DFT results

At the HSE06 on r2SCAN geometries level, a Ga atom (bonded to 4 O; 2.83 Å from the defect) at an O vacancy holding one H (charge +1; as H on metal; the missing O was bonded to 2 In and 2 Zn; nearest metals Zn at 1.8 Å, Zn at 1.8 Å, In at 2.6 Å, In at 2.7 Å and Ga at 2.8 Å) in amorphous InGaZnO4 cooled from the melt at 270 K/ps (remark: such values missed their lab check; a learned potential made the glass) shows a ⁷¹Ga quadrupolar coupling constant C_Q of -17.9 MHz.